Simulation summary

| Compound | Symmetry | System | Method | Result |
|---|---|---|---|---|
| OZn | P3m1, #156 | - | DFT-r2SCAN | lattice constant a 3.242 angstrom; c lattice constant 5.221 angstrom |
| chalcopyrite As$_{2}$CdGe | I$\bar{4}$2d, #122 | antimony atom occupying a germanium lattice site, 1 in 10 | DFT-r2SCAN | lattice constant a 6.005 angstrom; c lattice constant 11.44 angstrom; doped-site bond distance d$_{avg}$, averaged over the 4 nearest neighbours 2.663 angstrom; volume change per atom 2.044 % |
| Al$_{2}$CaMgPt$_{2}$ | P$\bar{3}$m1, #164 | indium atom occupying an aluminum lattice site, 1 in 12 | DFT-r2SCAN | lattice constant a 4.401 angstrom; c lattice constant 6.773 angstrom; doped-site bond distance d$_{avg}$, averaged over the 7 nearest neighbours 2.944 angstrom; volume change per atom 0.101 % |
| Sr2MgGa3Al4 | C222 | - | DFT-r2SCAN | lattice constant a 6.225 angstrom; b lattice parameter 6.229 angstrom; c lattice constant 11.30 angstrom |
| Ge$_{8}$SSe$_{7}$ | Pm, #6 | - | r²SCAN+rVV10 | lattice constant a 4.527 angstrom; b lattice parameter 7.560 angstrom; c lattice constant 10.96 angstrom; ∠(a, c) of the conventional cell 90.18 deg |
| CGaTi$_{3}$ | C2/m, #12 | - | DFT-r2SCAN | lattice constant a 10.66 angstrom; b lattice parameter 3.112 angstrom; c lattice constant 8.845 angstrom |
| AlAs$_{3}$In$_{4}$N$_{2}$ | Cm, #8 | tin atom occupying an indium lattice site (next to 4 As), 1 in 12 | DFT-r2SCAN | lattice constant a 6.823 angstrom; b lattice parameter 3.939 angstrom; c lattice constant 16.42 angstrom; doped-site bond distance d$_{avg}$, averaged over the 4 nearest neighbours 2.565 angstrom; volume change per atom 0.667 % |
| HfSe$_{4}$Ti | P2/m, #10 | tantalum atom occupying a titanium lattice site, 1 in 4 | r²SCAN+D3(BJ) | lattice constant a 6.139 angstrom; b lattice parameter 3.641 angstrom; c lattice constant 6.316 angstrom; doped-site bond distance d$_{avg}$, averaged over the 6 nearest neighbours 2.588 angstrom; volume change per atom -0.057 % |